DFT results

- ordered W0.5Mo0.5Te2 (space group #51), freestanding sheet, number of layers: 1: rev-vdW-DF2 ionization energy 5.00 eV
- Si4 Ta1 Ti3 (space group #47), As_Si (site 2 of 2), x_As = 12.5%: GGA-PBEsol density of states within about 0.4 eV of the Fermi level 0.567 states/eV per atom
- ordered Ga0.5Al0.5P (space group #115), V_Ga (q = 0), 32-atom supercell, referenced to the pure elements: GGA-PBE defect formation energy 4.56 eV
- 3C-silicon carbide(110) slab (space group #216), 15.5 Å slab, dangling bonds saturated with H: LDA ionization energy 5.20 eV